DFT results

[HSE06] (11-20) hexagonal rubidium nickel tribromide surface (#194), 10.9 Å thick (remark: not the ground state): surface energy = 0.1 J/m2
[r²SCAN] metacinnabar (mercury sulfide), substitutional platinum impurity at the mercury site (PtHg), 1 in every 16 substituted: net spin moment of the cell = 2.074 μB, largest spin moment on one atom = 0.808 μB
[PBEsol] (001) orthorhombic Co4Ni surface (#71), 12.2 Å thick: work function = 4.5 eV
[r²SCAN] Fr2SnI4, thin film exposing the (100) face, ~9 Å thick, indexed on the ordered crystal's axes, outermost I replaced by Br: ionization potential = 4.7 eV
[r²SCAN] orthorhombic InAu2Sb (#59): density of states within about 0.4 eV of the Fermi level = 0.338 states/eV per atom
[PBEsol] (010) η-AuSn4 surface (#68), 17.6 Å thick: surface energy = 0.5 J/m2
[r²SCAN] orthorhombic HfIr2Ga (#69): density of states within about 0.4 eV of the Fermi level = 0.211 states/eV per atom, shear modulus (Hill average) = 99.25 GPa, Young's modulus (Hill average) = 261.2 GPa, Poisson's ratio (Hill average) = 0.316, longitudinal speed of sound in a polycrystal = 4.678 km/s, transverse speed of sound in a polycrystal = 2.426 km/s
[TASK] BaRuIrAs2 (I-4m2): density of states within about 0.2 eV of the Fermi level = 0.308 states/eV per atom
[r²SCAN] (110) tetragonal ZrAu2 surface (#139), 5.0 Å thick: surface energy = 1.2 J/m2
[MVS] tetragonal ordered In0.5Al0.5S (#140), neutral native aluminum interstitial (Al_{i}), 32-atom host supercell: density of states within about 0.4 eV of the Fermi level = 0.138 states/eV per atom
[HLE17] ilmenite-type sodium manganese trichloride, neutral missing sodium atom (VNa), 30-atom host supercell: calculated widest gap near the Fermi level = 3.364 eV, calculated gap between filled and empty levels = 0.000 eV
[MS1] (110) cubic ZrIrCuAl surface (#216), 8.9 Å thick: work function = 3.9 eV
[r2SCAN+rVV10] (010) orthorhombic NbW surface (#65), 9.1 Å thick: surface energy = 3.0 J/m2
[HSE06] (001) tetragonal beryllium diphosphide surface (#92), 4.2 Å thick: calculated band gap = 2.1 eV
[r²SCAN] orthorhombic Cd2ZnSSe2 (#36), substitutional magnesium impurity at the zinc site (MgZn), 1 in every 6 substituted: substitution energy = -1.3 eV
[vdW-DF] triclinic NiIrCu12 (#2): density of states within about 0.4 eV of the Fermi level = 0.513 states/eV per atom
[PBEsol] hexagonal Hf4AlC2Sb (#187), substitutional germanium impurity at the antimony site (GeSb), 1 in every 4 substituted: density of states within about 0.4 eV of the Fermi level = 0.362 states/eV per atom
[HSE06] rhombohedral ordered In0.25Ga0.75P0.25As0.75 (#160), neutral missing gallium atom (VGa) (site 2 of 3), 32-atom supercell, elemental reference states (remark: doubtful: it includes the strain energy of another functional's geometry): formation energy = 4.7 eV
[OFR2] CsKSb3 (#69), Rb-on-K substitution, site fraction 1/6 (remark: doubtful: it includes the strain energy of another functional's geometry): substitution energy = 0.0 eV
[PET-OMat-S (machine-learned potential)] tetragonal CaB2C2 (#140), substitutional yttrium impurity at the calcium site (YCa), 1 in every 8 substituted: substitution energy = -0.9 eV
[HSE06] (110) tetragonal Rh5Zn4Si surface (#123), 4.2 Å thick: calculated band gap = 0.0 eV
[PBEsol] triclinic Ta2Mo9 (#2), substitutional niobium impurity at the tantalum site (NbTa), 1 in every 6 substituted: density of states within about 0.4 eV of the Fermi level = 0.514 states/eV per atom
[HISS] (100) orthorhombic Ca2MgSe3 surface (#71), 6.1 Å thick: ionization potential = 4.8 eV
[PET-OMat-S (machine-learned potential)] (100) tetragonal YNi4Sn6 surface (#121), 10.1 Å thick: surface energy = 0.8 J/m2
[TASK] Hf3C2Sb (P63/mmc), neutral Sb-on-Hf antisite (3-fold site), 48-atom cell: density of states within about 0.4 eV of the Fermi level = 0.301 states/eV per atom
[HSE06] AuAlClBr3, I substituting for Br (site 2 of 3) in a sheet, 1 in 18 (remark: doubtful): electron affinity = 3.0 eV
[PET-MAD-S 1.6 (machine-learned potential)] Ba2Au6ZnGa (R-3m): volume = 24 Å³/atom
[LDA] tetragonal CoTi2Ge2 (#127): density of states within about 0.2 eV of the Fermi level = 0.590 states/eV per atom
[r2SCAN+SOC] cubic CaAu2In (#225), substitutional mercury impurity at the gold site (HgAu), 1 in every 16 substituted: density of states within about 0.4 eV of the Fermi level = 0.354 states/eV per atom
[B1WC] AgIn3As2Te2 (P-4m2), Sn substituting for In (next to 2 As and 2 Te), 1 in 12: largest spin moment on one atom = 0.110 μB
[PBEsol] (10-10) hexagonal Nb2PtGa3 surface (#194), 4.5 Å thick: work function = 4.2 eV
[PBEsol] (11-20) rhombohedral CoPtNi3 surface (#160), 7.7 Å thick: mean distance to the nearest neighbour = 2.383 Å, distance between the film's outermost nuclei = 6.754 Å, shortest distance between two atoms = 2.295 Å